Simulation summary

Compound & Space group & Theory & Result \\
\hline
Y2Zn3Ga4Al & P-4m2 & r²SCAN & mean Bader charge (Y) 1.64 e; mean Bader charge (Zn) -0.39 e; mean Bader charge (Ga) -0.84 e; mean Bader charge (Al) 1.27 e \\
Au3Ge4 & C2/m & r²SCAN & mean Bader charge (Au) -0.57 e; mean Bader charge (Ge) 0.43 e \\
NiCu2Au & I4/mmm & r²SCAN & mean Bader charge (Ni) 0.13 e; mean Bader charge (Cu) 0.22 e; mean Bader charge (Au) -0.57 e \\
ZnGa8 & I4/mmm & r²SCAN & mean Bader charge (Zn) 0.09 e; mean Bader charge (Ga) -0.01 e \\
Ti4Nb2Ga3C3 & C2/c & r²SCAN & mean Bader charge (Ti) 1.50 e; mean Bader charge (Nb) 1.32 e; mean Bader charge (Ga) -0.88 e; mean Bader charge (C) -2.00 e \\
NaPdO(AsO4) & C2/c & r²SCAN & mean Bader charge (Na) 0.89 e; mean Bader charge (Pd) 1.58 e; mean Bader charge (As) 2.78 e; mean Bader charge (O) -1.05 e \\
Mg3Ni8In & R3m & r²SCAN & mean Bader charge (Mg) 1.60 e; mean Bader charge (Ni) -0.64 e; mean Bader charge (In) 0.32 e \\
NiPd14Pt & Amm2 & r²SCAN & mean Bader charge (Ni) 0.49 e; mean Bader charge (Pd) -0.01 e; mean Bader charge (Pt) -0.31 e \\